First-principles data

r²SCAN run on rock-salt YN(001) surface, 12.3 Å slab finished: mean nearest-neighbour (NN) spacing = 2.375 Å, film thickness (nucleus to nucleus) = 9.675 Å, minimum atomic pair distance r_min = 2.343 Å
GGA-PBEsol run on WS2 [P63/mmc], Bi replacing S (Bi_S), 1 in every 16 substituted (remark: doubtful: the moment doesn't fit the electron count, so bands are partly filled on this k-mesh) finished: net magnetic moment of the simulation cell (spin only) = 0.813 μB, largest local spin magnetic moment μ_spin = 0.230 μB
GGA-PBE run on Cr2NCl [P3m1], (11-20) surface, 9.4 Å film (remark: doubtful) finished: calculated band gap = 0.0 eV
MACE-MPA-0 (machine-learned potential) run on Ni3Zn2Ga [P4/mmm] finished: mean atomic volume = 12 Å^3/atom
GGA-PBEsol run on Sn2SbBr [P-6m2], (11-20) surface, 6.4 Å film finished: WF = 4.7 eV
MACE-MPA-0 (machine-learned potential) run on WSSe [Pm], neutral Se vacancy (site 4 of 4), 24-atom cell, from the pure elements (remark: doubtful: it includes the strain energy of another functional's geometry) finished: E_f = 2.0 eV
GGA-PBEsol run on B5AlSb6 [P3m1], Sn replacing B (Sn_B) (site 3 of 5), 1 in every 20 substituted finished: unit-cell parameter a = 3.801 Å, unit-cell parameter c = 19.18 Å, ⟨d⟩ from the doped site to its 4 NNs = 2.661 Å, change in average atomic volume = 3.331 %
GGA-PBE run on Ta2NbC3(010) surface [Immm], 4.4 Å slab (remark: doubtful: it includes the strain energy of another functional's geometry) finished: surface energy per unit area = 1.7 J m-2
GGA-PBE run on ordered Ge0.5Si0.5C [R3m], neutral Ge antisite on the C site (Ge_C) (next to 1 Ge and 3 Si), 28-site supercell, all Δμ = 0 relative to the elemental phases (remark: doubtful: it includes the strain energy of another functional's geometry) finished: E_f = 3.5 eV
r²SCAN run on SnGeSi [P3m1], neutral Ge vacancy (V_Ge) (next to 3 Ge and 1 Si), 36-site supercell, all Δμ = 0 relative to the elemental phases (remark: doubtful: it includes the strain energy of another functional's geometry) finished: E_f = 3.1 eV
DFT-LDA run on luzonite-type In0.25Ga0.75P finished: mean atomic volume = 21 Å^3/atom
revPBE run on Ge2Sb2Te5(010) surface [Cm], 6.0 Å slab finished: calculated band gap = 0.5 eV [experiment: bulk Ge2Sb2Te5 (phase not stated): optical gap 0.5 eV (polycrystal, optical absorption)]
MACE-MPA-0 (machine-learned potential) run on ordered AsSbS1.5Te1.5 [C2/m] finished: enthalpy of formation = -0.1 eV atom⁻¹
GGA-PBEsol run on Si3GeSn2 [Imm2], (100) surface, 4.1 Å film, hydrogen-capped finished: calculated minimum direct band gap = 1.408 eV
HSE03 run on HfSSe [P-3m1], ultrathin sheet, 2L finished: E_vac − E_CBM = 5.0 eV
GGA-PBE run on B2 FeRh, Mn replacing Fe (Mn_Fe), 12.5% Mn doping (remark: doubtful) finished: electronic DOS in a window of about ±0.4 eV centered on the Fermi energy = 0.830 states/eV per atom